Crystal  Space group  Case  Theory  Remark  Result  experiment
barium lead hafnium oxide (BaPbHf2O6)  P4/mmm, tetragonal  +2.25% equibiaxial strain in (110), other strain components zero  PBEsol  doubtful  hole mass (harmonic mean over directions) 1.570 m_e; energy relative to the unstrained cell 16.80 meV/atom  -
scandium yttrium gallium nitride (ScYGa2N4)  R3m, rhombohedral  -  optB88-vdW  -  hole mass (harmonic mean over directions) 0.490 m_e  -
α-Ga2O3  R-3c, rhombohedral  ε_biax = -1.5% in the (0001) plane  LDA  -  hole mass (harmonic mean over directions) 1.272 m_e  -
copper indium scandium oxide (Cu2InScO4)  P2/m, monoclinic  with the lattice vectors of Cu2InAlO4  PBE+U  doubtful  hole mass (harmonic mean over directions) 2.815 m_e  -
LaY2AlO6  P3m1  -  PBEsol  doubtful  hole mass (harmonic mean over directions) 5.601 m_e  -
ordered In0.5Al0.5P0.75Sb0.25  Cmm2, orthorhombic  -  PBE+D3(BJ)  -  hole mass (harmonic mean over directions) 0.180 m_e  -
Y2O2Se  P-3m1, trigonal  under uniaxial strain of +1% in the [0001] direction  PBE  -  hole mass (harmonic mean over directions) 0.638 m_e; energy relative to the unstrained cell 0.781 meV/atom; uniaxial stress, positive in tension 1.520 GPa  -
lead selenide (PbSe)  -  sheet, in-plane uniaxial ε = +1%, ⊥ shortest lattice translation  PBEsol  -  hole mass (harmonic mean over directions) 0.117 m_e; energy relative to the unstrained cell 0.483 meV/atom; uniaxial stress, positive in tension 0.344 N/m  -
lead hafnium oxide (PbHfO3)  Pm-3m, cubic  with the lattice vectors of PbTiO3  PBE  -  hole mass (harmonic mean over directions) 0.407 m_e  -
CsCdI2Br  C2, monoclinic  -  PBEsol  doubtful  hole mass (harmonic mean over directions) 1.501 m_e  -
ordered GaTe0.5Se0.5  P6_3mc, hexagonal  -  r2SCAN+rVV10  -  hole mass (harmonic mean over directions) 0.273 m_e; shear modulus (Hill average) 17.97 GPa; Young's modulus (Hill average) 44.62 GPa; elastic constant C11 89.15 GPa; elastic constant C12 22.85 GPa  -
Cd6TeS3Se2  Cm, monoclinic  -  r2SCAN  doubtful  hole mass (harmonic mean over directions) 0.381 m_e  -
ordered Ga0.5Al0.5As  Cm, monoclinic  -  PBEsol+D3(BJ)  -  hole mass (harmonic mean over directions) 0.179 m_e  -
cubic SrTiO3  Pm-3m, cubic  -  AM05  doubtful  hole mass (harmonic mean over directions) 1.121 m_e  -
aluminum sulfide (Al2S3)  R3, rhombohedral  -  LDA  -  hole mass (harmonic mean over directions) 1.357 m_e  -
Bi2Te2S  -  sheet, +1.2% uniaxial strain along the shortest lattice vector  PBE  -  hole mass (harmonic mean over directions) 0.328 m_e; energy relative to the unstrained cell 0.712 meV/atom; uniaxial stress, positive in tension 0.698 N/m  -
cubic GaP  -  -  PBE+D3  -  hole mass (harmonic mean over directions) 0.206 m_e  hole mass = 0.6 m_e (single value)
orthorhombic CrVO4  Cmcm, orthorhombic  -  PBE  doubtful  hole mass (harmonic mean over directions) 1.911 m_e  -
CdSn2GeO4  Cm, monoclinic  -  optB88-vdW  doubtful  hole mass (harmonic mean over directions) 1.663 m_e  -
magnesium cadmium zinc oxide (MgCd2Zn3O6)  C222, orthorhombic  ε_biax = +0.5% in the (010) plane  PBE  -  hole mass (harmonic mean over directions) 0.372 m_e; energy relative to the unstrained cell 0.152 meV/atom; mean in-plane stress, positive in tension 0.389 GPa  -
magnesium vanadium oxide (MgV2O6)  C2/m, monoclinic  under 10 GPa  WC  -  hole mass (harmonic mean over directions) 2.257 m_e  -
ZrSiO4  Pmn2_1, orthorhombic  -  r2SCAN  -  hole mass (harmonic mean over directions) 1.845 m_e  -
lanthanum lutetium aluminum oxide (LaLuAl2O6)  Imm2, orthorhombic  -  PBEsol  doubtful  hole mass (harmonic mean over directions) 0.979 m_e  -
aluminum tantalum nitride (Al3Ta3N8)  R-3m, rhombohedral  -  PBE  -  hole mass (harmonic mean over directions) 0.666 m_e  -
ordered Ba0.5Sr0.5TiO3  Cm, monoclinic  +3% shear deformation between [100] and [010]  PBEsol  doubtful  hole mass (harmonic mean over directions) 1.194 m_e  -
MgCdZn2O4  C2  C2 order  PBE  doubtful: it relaxed to a cell whose proportions differ from the given one's by over 8%  hole mass (harmonic mean over directions) 0.700 m_e; energy relative to the Amm2 order -13.18 meV/atom  -
ordered Mg0.6Zn0.4O  C2/m, monoclinic  under uniaxial strain of -1.5% in the [001] direction  PBEsol  doubtful  hole mass (harmonic mean over directions) 0.956 m_e  -
Pb2SbNbO6  Amm2, orthorhombic  -  r2SCAN  -  hole mass (harmonic mean over directions) 0.439 m_e  -
ordered W0.5Mo0.5S2  R3m, rhombohedral  [11-20] axis strained by +3%, remaining dimensions unchanged  PBE+D3(BJ)  -  hole mass (harmonic mean over directions) 0.619 m_e; energy relative to the unstrained cell 10.54 meV/atom; uniaxial stress, positive in tension 6.509 GPa  -
ordered ZnS0.5Se0.5  P3m1, trigonal  +3% equibiaxial strain in (11-20), other strain components zero  PBEsol  -  hole mass (harmonic mean over directions) 0.314 m_e; energy relative to the unstrained cell 16.87 meV/atom; mean in-plane stress, positive in tension 4.435 GPa  -
Th2N2Se  I4/mmm, tetragonal  -  mBJ  -  hole mass (harmonic mean over directions) 0.516 m_e  -
ordered Ba0.5Sr0.5HfO3  P4/mmm, tetragonal  +4.5% shear deformation between [001] and [110]  GLLB-SC  doubtful  hole mass (harmonic mean over directions) 1.729 m_e  -